Calculated properties

compound, system, functional, remark, ¹¹⁵In nuclear quadrupole coupling constant (C_Q) [MHz]
a-InGaZnO4 cooled at a rate of 3 × 10¹² K/s, "In atom (bonded to 5 O; to 6 O without the defect; 2.52 Å from the defect) at interstitial H (charge -1; as a hydroxyl; nearest metals Ga at 2.4 Å, In at 2.5 Å, In at 2.8 Å, In at 3.2 Å and Zn at 3.3 Å)", HSE06 on r2SCAN geometries, "such values missed their lab check, which had only other elements; a learned potential made the glass; it may ionize in a larger cell; metals trap two of the electrons, and in HSE06 such forms are almost never as stable as charge +1; includes a lasting rearrangement of the glass", -220